Simulation summary

formula	space group	system	method	dimensionless electron–phonon coupling λ_el-ph	electron mean free path λ (300 K) [nm]	measured
fcc platinum	-	-	r²SCAN	0.693	5.085	electron–phonon coupling constant = 0.6 (empirical, from tunnelling, Tc and specific heat)
rock-salt TiN	Fm-3m	-	r²SCAN	0.759	3.714	-
δ-AuSn	P63/mmc	+1.6% biaxial strain in the (11-20) plane, other dimensions held	GGA-PBEsol	0.510	10.00	-
C54-titanium disilicide	-	ε_biax = -2% in the (001) plane	GGA-PBEsol	0.252	13.44	-